First-principles data

eta-AuSn4 [Ccce], +1.6% uniaxial strain along [100], other dimensions held | r2SCAN+SOC | D(E) averaged from about 0.2 eV below to about 0.2 eV above EF 0.422 states/eV per atom | stress along the uniaxial loading direction (positive for tension) 1.390 GPa
AsSbZn [P3m1], on the lattice of HgSbAs | r2SCAN | D(E) averaged from about 0.2 eV below to about 0.2 eV above EF 0.342 states/eV per atom | average Fermi velocity 7.823 10⁵ m/s
NiPdSi2 [Pmm2] | BLYP | D(E) averaged from about 0.2 eV below to about 0.2 eV above EF 0.332 states/eV per atom | average Fermi velocity 5.958 10⁵ m/s
Al3Nb2Pt [Cmmm] | PBEsol | D(E) averaged from about 0.2 eV below to about 0.2 eV above EF 0.323 states/eV per atom | Hill shear modulus 79.73 GPa | Hill-averaged Young's modulus 206.5 GPa | ν_VRH 0.295 | longitudinal wave velocity of the polycrystalline aggregate 5.799 km/s | transverse sound velocity vt of the polycrystalline aggregate 3.129 km/s
Bi2Sc3Se [Immm] | r2SCAN-L | D(E) averaged from about 0.2 eV below to about 0.2 eV above EF 0.449 states/eV per atom
SnTiZr2 [P4/mmm] | HSE12s | D(E) averaged from about 0.2 eV below to about 0.2 eV above EF 0.792 states/eV per atom | average Fermi velocity 3.021 10⁵ m/s
NiSi2 [Fm-3m], +1.5% biaxial strain in the (110) plane | LDA | D(E) averaged from about 0.2 eV below to about 0.2 eV above EF 0.302 states/eV per atom | average Fermi velocity 6.659 10⁵ m/s | strain energy 4.516 meV atom⁻¹ | mean in-plane stress σ∥ (positive = tensile) 3.689 GPa
Ti4VPd3 [P4/mmm] | PBEsol | D(E) averaged from about 0.2 eV below to about 0.2 eV above EF 1.164 states/eV per atom | Hill shear modulus 41.65 GPa | Hill-averaged Young's modulus 115.3 GPa | C11 207.7 GPa | C12 127.8 GPa | C13 161.3 GPa
CuSiZn [F-43m] | r2SCAN | D(E) averaged from about 0.2 eV below to about 0.2 eV above EF 0.292 states/eV per atom | average Fermi velocity 10.84 10⁵ m/s | directionally averaged bare plasma frequency 7.937 eV | mean ρ0 × λ over crystal directions 8.827 10⁻¹⁶ Ω m²
ordered NbAs0.25P0.75 [C2], -1.5% biaxial strain in the (001) plane | mBEEF | D(E) averaged from about 0.2 eV below to about 0.2 eV above EF 0.100 states/eV per atom
TiCoSi [P-62m], -1.2% uniaxial strain along [11-20] | LDA | D(E) averaged from about 0.2 eV below to about 0.2 eV above EF 0.700 states/eV per atom | strain energy 1.254 meV atom⁻¹ | stress along the uniaxial loading direction (positive for tension) -3.247 GPa
Pd3Sn [I4/mmm] | PBEsol | D(E) averaged from about 0.2 eV below to about 0.2 eV above EF 0.342 states/eV per atom | average Fermi velocity 7.980 10⁵ m/s | directionally averaged bare plasma frequency 6.250 eV | unscreened plasma energy in the basal plane 5.498 eV | c-axis Drude plasma frequency 7.533 eV | mean ρ0 × λ over crystal directions 10.75 10⁻¹⁶ Ω m²